YCuTe2 (P2/m) by Boltzmann equation in r2SCAN+rVV10 -> share of the lattice thermal conductivity that is tunnelling between modes at 300 K by the Boltzmann equation in r2SCAN 7.00 %, ratio of the best direction's lattice thermal conductivity to the worst's at 300 K by the Boltzmann equation in r2SCAN 1.98, lattice thermal conductivity in its worst direction at 300 K by the Boltzmann equation in r2SCAN 1.52 W/(m K), mean width of the phonons, as a share of their frequency, at 300 K by the Boltzmann equation in r2SCAN 3.10 %, mean lattice thermal conductivity at 300 K by the Boltzmann equation in r2SCAN 2.22 W/(m K)